Simulation summary

formula & space group & case & functional & result \\
\hline
CuCNSe & P63mc & on the lattice of CuCNS & r2SCAN & lowest q = 0 optical phonon frequency ν$_{opt}$ (minus sign if imaginary) -29.98 cm⁻¹; average electronic part of the relative permittivity 5.048; directionally averaged long-wavelength refractive index 2.247; Δn (n$_{e}$ − n$_{o}$) 0.513 \\
In$_{2}$SrF$_{4}$ & I4/mmm & - & vdW-DF-cx & lowest q = 0 optical phonon frequency ν$_{opt}$ (minus sign if imaginary) 55.12 cm⁻¹ \\
ZrNbMoPd & F-43m & - & PBEsol & lowest q = 0 optical phonon frequency ν$_{opt}$ (minus sign if imaginary) 153.4 cm⁻¹; dimensionless electron–phonon coupling λ$_{el}$-ph 0.440; electron mean free path at 300 K 4.105 nm \\
Ti$_{2}$Ag & I4/mmm & -1.5% uniaxial strain along [001], other dimensions held & HSE06 & lowest q = 0 optical phonon frequency ν$_{opt}$ (minus sign if imaginary) 135.2 cm⁻¹ \\